Simulation summary

At the LAK on r2SCAN geometries level, an O atom (bonded to 3 Ga; 2.78 Å from the defect) at an O vacancy holding one H (charge +1; as H on metal; the missing O was bonded to 3 Ga; nearest metals Ga at 1.7 Å, Ga at 1.8 Å, Ga at 2.6 Å, Ga at 3.3 Å and Ga at 3.4 Å) in amorphous Ga-Zn-O with Ga:Zn = 5:1 (remark: such values missed their lab check; a learned potential made the glass; includes a lasting rearrangement of the glass) shows a quadrupole coupling C_Q of ¹⁷O of 5.58 MHz.
According to LAK ΔSCF on r2SCAN geometries, an In atom (with a share of the trapped electrons; neighbours O at 2.09, 2.14, 2.16 and 2.33 Å; nearest metal In at 2.95 Å; 2.38 Å from the defect) at an O vacancy holding one H (charge -1; as H on metal; the missing O was bonded to 3 In; nearest metals In at 1.8 Å, In at 2.1 Å, In at 2.4 Å, In at 3.4 Å and In at 3.6 Å) in amorphous In-Zn-O with In:Zn = 5:1 (remark: not checked against measurements; a learned potential made the glass; it may ionize in a larger cell; metals trap two of the electrons, and in HSE06 such forms are almost never as stable as charge +1; without the cell's charged background, about 0.2 eV higher per unit of positive charge) has a core-level In 3d binding-energy shift (relative to its element's mean in the defect-free film) of -0.09 eV.
According to r2SCAN molecular dynamics, the recoil ejection of N from the surface of initially clean Cu(110) with 8.4 N atoms added per nm² (topmost N, bonded to 4 Cu atoms of the slab, initial velocity along the outward normal, 0.72 nm² supercell, T = 0 K) (remark: this method missed its lab check on differences between elements' cohesive energies) has a threshold recoil energy of 5.98 eV and a ratio of the threshold recoil energy to the frozen-atom removal energy of 1.09.
According to hybrid DFT (HSE06), a defect pair of Ba substituting for Hf and Ba substituting for Hf in monoclinic HfO<sub>2</sub> (charge -1, spin 1/2, about C1 symmetry, nucleus: Hf with 7 O at 2.03 to 2.23 Å, 6.57 Å from the atom with the most spin) (remark: this charge is never the stable one; the isotropic part lacks core polarization) has an isotropic ¹⁷⁷Hf hyperfine coupling a of 2.91 MHz and an axial ¹⁷⁷Hf hyperfine coupling b (A∥ = a + 2b) of 0.22 MHz.
At the PBE0-D3(BJ)/SMD//B3LYP-D4 with 12 explicit outer waters level, the aqueous equilibrium [Bi(NH3)2(H2O)6]³⁺ + NH3 ⇌ [Bi(NH3)3(H2O)5]³⁺ + H2O (remark: the same calculation in ωB97M-V/SMD missed its lab check; the method's mean absolute error on like measurements is 3.3 log units) shows a log10 of the binding constant at 25 °C of 1.4.
At the optB88-vdW//rev-vdW-DF2 level, Al(CH3)3F adsorbed on Pt(111) (remark: the same calculation in rev-vdW-DF2 missed its lab check; a bond is so stretched that an adsorbate may be little more than its pieces) shows a formation energy (against Al(s), CH4(g), HF(g) and H2(g)) of -1.81 eV.
According to HSE06 at r2SCAN's lattice, a defect pair of S substituting for C and S substituting for C in 4H-SiC (P6<sub>3</sub>mc) (4H polytype, charge state +1, point group Cs) has a mean distance from S to 3 Si neighbours (for the defect's S) of 2.160 Å.
At the DD-r2SCAN level, Ge on Hf's site in HfSiO4 (I41/amd) (net spin 1 μB at charge -1 and 0 μB at charge -2) (remark: one charge is never the lowest (negative U); other motions may carry the capture; such barriers missed their lab check, and real ones can be far lower) shows a Marcus capture barrier (hole capture at charge -2) of 1.55 eV.
At the PBEsol ΔSCF on r2SCAN geometries level, an O atom (bonded to 1 Al at 1.82 Å, 1 Hf at 2.05 Å and 1 W at 2.12 Å; bonded to the added Al; 1.3 Å outside the electrode's outer plane) at Al on W's site (in the electrode's outer plane) in a stack of W(110)/a-HfO<sub>2</sub>/W(110) stack with 6.2 extra O atoms per nm² (remark: atoms' shifts narrowly missed their lab check; one small model of the interface; the stack has a lower, rebuilt form; the oxide's binding energies are probably too high) shows a core-level O 1s binding energy (from the Fermi level, calibrated to one measured line) of 530.71 eV.
At the RPBE//rev-vdW-DF2 level, the reaction Ir(CH2CHCHCH2)(Cp)* + O* → Ir(CH2CHCCH2)(Cp)* + OH* on Ir(211) precovered with 7.7 O per nm² (1.82 nm² cell) shows an activation barrier from the separately adsorbed reactants of 1.39 eV.
At the RPBE//rev-vdW-DF2 level, CH<sub>3</sub>CH(ads) → CH<sub>3</sub>C(ads) + H(ads) on C54-TiSi<sub>2</sub>(131) (Si/Ti termination, a < b < c) shows an activation barrier from the adsorbed reactant of 0.84 eV.
At the r2SCAN+rVV10 level, Sn adatom on suspended single-layer 1H-MoS<sub>2</sub> with a single Re_Mo substitution (remark: this method missed its lab check; a lower state that displaces an atom of the sheet isn't counted) shows a binding energy (at its deepest site, against the free atom, positive if bound) of 1.24 eV, an energy relative to bulk Sn (at its deepest site) of 2.15 eV and an energy relative to an adatom on the pristine sheet (at its deepest site) of -0.05 eV.